First-principles data

At the HSE06-D3(BJ)//r²SCAN+rVV10 level, the reaction [C8H11O2Si]* + Ru(tmm)(CO)3 → [C8H11O2Si]Ru(tmm)(CO)2* + CO (Ru(tmm)(CO)3 = tricarbonyl(trimethylenemethane)ruthenium) at a full inhibitor layer of trimethoxy(phenyl)silane (bound by SiPh(OMe)3 + H* → SiC8H11O2* + CH4O; 2.1 per nm²), less one molecule per cell, on amorphous SiO2 with 4.1 OH per nm² (1.45 nm² cell) (remark: not checked against measurements; an unconfirmed saddle; one patch of a glass that a learned potential made; the reference layer relaxed to a lower form; the slab has a lower form) shows an apparent barrier (transition state vs. separated reactants) of 1.64 eV and a transition-state energy relative to the adsorbed state of 2.48 eV.